Simulation summary

When Y₃ReO₇ [C222₁, orthorhombic] is calculated with r2SCAN, quasi-harmonic to first order, the r²SCAN orientation-averaged coefficient of linear thermal expansion at 300 K is 3.3 ×10⁻⁶ K⁻¹, the mean linear CTE (300–1000 K, r2SCAN) is 4.4 ×10⁻⁶ K⁻¹, the average Grüneisen parameter at 300 K (r2SCAN) is 0.60 and the constant-volume thermal pressure coefficient at 300 K from the r2SCAN functional is 1.48 MPa/K.
We ran r2SCAN, quasi-harmonic to first order on LiAl₃ [P6₃/mmc, hexagonal] and found that its r²SCAN orientation-averaged coefficient of linear thermal expansion at 300 K is 19.7 ×10⁻⁶ K⁻¹, its average Grüneisen parameter at 300 K (r2SCAN) is 1.63 and its constant-volume thermal pressure coefficient at 300 K from the r2SCAN functional is 3.75 MPa/K.
We ran r2SCAN, quasi-harmonic to first order on Hf₃Au₂C₂ [R3̄m, rhombohedral] and found that its r²SCAN orientation-averaged coefficient of linear thermal expansion at 300 K is 8.2 ×10⁻⁶ K⁻¹, its mean linear CTE (300–1000 K, r2SCAN) is 8.9 ×10⁻⁶ K⁻¹, its average Grüneisen parameter at 300 K (r2SCAN) is 1.85 and its constant-volume thermal pressure coefficient at 300 K from the r2SCAN functional is 4.20 MPa/K.
When WTc2Si [Fm-3m] is calculated with r2SCAN, quasi-harmonic to first order, the r²SCAN orientation-averaged coefficient of linear thermal expansion at 300 K is 6.6 ×10⁻⁶ K⁻¹, the mean linear CTE (300–1000 K, r2SCAN) is 7.0 ×10⁻⁶ K⁻¹, the average Grüneisen parameter at 300 K (r2SCAN) is 2.16 and the constant-volume thermal pressure coefficient at 300 K from the r2SCAN functional is 5.90 MPa/K.